Calculated properties

Compound; Space group; System; Functional; Remark; Result
tetragonal bismuth(III) oxybromide; -; -1.5% (001) biaxial strain; LDA; -; "median energy of the optical transitions 5.348 eV; hole mass (harmonic mean over directions) 1.079 m_e"
MgZnBiSbN4; Pc, #7; (001) biaxial strain, ε∥ = +2%, ε⊥ = 0; PBEsol; -; "median energy of the optical transitions 3.988 eV; energy relative to the unstrained cell 8.126 meV/atom; mean in-plane stress, positive in tension 4.429 GPa"
SrBi2TiO6; R3, #146; -; HSE06; doubtful: the result may have an error that comes from the set-up or the analysis; median energy of the optical transitions 7.093 eV
KAlSe2; I4/mcm, #140; +1.2% (001) biaxial strain; PBEsol; -; "median energy of the optical transitions 5.804 eV; energy relative to the unstrained cell 1.173 meV/atom; mean in-plane stress, positive in tension 0.642 GPa"